According to rev-vdW-DF2, an ordered monolayer of the alcohol C10H5F17O (R-OH → RO* + ½ H2, R = 1H,1H,2H,2H-perfluorodecyl) on adsorbate-free Pt(111) surface (areal density 3 nm⁻², 1-molecule supercell) has a tail gauche bond count of 0 per cell, an average number of bonds to the surface of 1 per molecule and a length of the bond between the molecule's oxygen atom and the surface platinum atom of 2.00 Å.
According to rev-vdW-DF2, an ordered monolayer of the sulfonic acid C4H10O3S (R-SO3H → RSO3* + H*, R = butyl, H* on a surface anion) on bare tetragonal SrTiO3(001), TiO2-ended (areal density 2.2 nm⁻², 2-molecule supercell) has a tail gauche bond count of 0 per cell, an average number of bonds to the surface of 2 per molecule and an average adsorbate–substrate bond length d(O–Ti) of 2.07 Å.